Computed values

r2SCAN predicts that Rb2PtC2 (#164) has a bulk elastic modulus of 40 GPa.